Computed values

Within PBEsol, MgGaNO [Pca2_1] (remark: without LO-TO splitting) is found to have a top optical phonon of 689 cm⁻¹.
Within MACE-MPA-0 (machine-learned potential), Cs4LiI5 [R-3m] (remark: without LO-TO splitting) is found to have a top optical phonon of 184 cm⁻¹.
Ti5Te [Cmmm] was studied in HSE06 (remark: without LO-TO splitting), where its top optical phonon equals 295 cm⁻¹.
W2Nb2CN [P3m1] was studied in PBEsol (remark: without LO-TO splitting), where its top optical phonon equals 659 cm⁻¹.